First-principles data

- non-crystalline In–Ga–Zn oxide with [In]:[Ga]:[Zn] = 1:1:2, Zn atom (bonded to 4 O; 3.62 Å from the defect) at an O vacancy (charge +2; the missing O was bonded to 1 Ga and 2 Zn; nearest metals Zn at 2.4 Å, Zn at 2.5 Å, Ga at 3.0 Å, Zn at 3.6 Å and Zn at 3.6 Å): r2SCAN (remark: such values missed their lab check; a learned potential made the glass) zinc-67 quadrupolar coupling C_Q 13.9 MHz, quadrupole asymmetry parameter η 0.89
- InGaZnO4 in a low-density amorphous state at 4.75 g/cm³, Zn atom (bonded to 4 O; 2.35 Å from the defect) at interstitial H (charge +1; as a hydroxyl; nearest metals Ga at 2.2 Å, Zn at 2.3 Å, Zn at 2.4 Å, In at 3.1 Å and Ga at 3.1 Å): LAK on r²SCAN geometries (remark: such values missed their lab check; a learned potential made the glass; includes a lasting rearrangement of the glass) zinc-67 quadrupolar coupling C_Q 12.2 MHz
- amorphous In-Ga-Zn oxide (In:Ga:Zn = 1:3:6), Zn atom (bonded to 4 O; to 5 O without the defect; 3.03 Å from the defect) at an O vacancy (charge +2; the missing O was bonded to 1 In and 3 Zn; nearest metals Zn at 2.2 Å, In at 2.4 Å, Zn at 2.8 Å, Ga at 3.0 Å and Zn at 3.0 Å): r2SCAN (remark: such values missed their lab check; a learned potential made the glass) zinc-67 quadrupolar coupling C_Q 28.1 MHz, quadrupole asymmetry parameter η 0.15
- amorphous In-Ga-Zn oxide (In:Ga:Zn = 5:1:6), Zn atom (with a share of the trapped electrons; neighbours O at 1.94, 1.96 and 2.03 Å; nearest metal In at 2.64 Å; 2.23 Å from the defect) at an O vacancy (charge 0; the missing O was bonded to 2 In and 2 Zn; nearest metals In at 1.4 Å, Zn at 2.2 Å, Zn at 2.6 Å, Zn at 2.6 Å and In at 2.7 Å): LAK on r²SCAN geometries (remark: such values missed their lab check; a learned potential made the glass) zinc-67 quadrupolar coupling C_Q -17.1 MHz, quadrupole asymmetry parameter η 0.51
- amorphous gallium-zinc oxide (1:2 Ga:Zn), Zn atom (bonded to 4 O at 1.93 to 2.02 Å), pristine, quenched model 1: LAK on r²SCAN geometries (remark: such values missed their lab check; a learned potential made the glass) zinc-67 quadrupolar coupling C_Q 16.2 MHz
- non-crystalline In–Ga–Zn oxide with [In]:[Ga]:[Zn] = 2:1:2, Zn atom (bonded to 4 O; 3.73 Å from the defect) at an O vacancy holding one H (charge -1; as H on metal; the missing O was bonded to 3 In and 1 Ga; nearest metals Ga at 1.6 Å, In at 2.2 Å, In at 2.4 Å, In at 2.5 Å and Ga at 3.4 Å): LAK on r²SCAN geometries (remark: such values missed their lab check; a learned potential made the glass; the structure isn't a minimum in HSE06; it may ionize in a larger cell; metals trap two of the electrons, and in HSE06 such forms are almost never as stable as charge +1) zinc-67 quadrupolar coupling C_Q 18.7 MHz
- non-crystalline In–Ga–Zn oxide with [In]:[Ga]:[Zn] = 1:1:4, Zn atom (bonded to 4 O; 2.87 Å from the defect) at an O vacancy holding two H (charge +2; as one H on metal and a hydroxyl; the missing O was bonded to 1 Ga and 2 Zn; nearest metals Ga at 1.8 Å, Zn at 1.9 Å, Zn at 2.9 Å, Ga at 3.3 Å and Zn at 3.4 Å): LAK on r²SCAN geometries (remark: such values missed their lab check; a learned potential made the glass; the sign means little, as η is near 1) zinc-67 quadrupolar coupling C_Q 36.7 MHz
- amorphous In-Ga-Zn oxide (In:Ga:Zn = 2:1:1), Zn atom (bonded to 4 O; 3.50 Å from the defect) at an O vacancy (charge +2; the missing O was bonded to 2 In, 1 Ga and 1 Zn; nearest metals Zn at 2.2 Å, Ga at 2.4 Å, In at 2.4 Å, In at 2.6 Å and Zn at 3.5 Å): LAK on r²SCAN geometries (remark: such values missed their lab check; a learned potential made the glass) zinc-67 quadrupolar coupling C_Q 20.4 MHz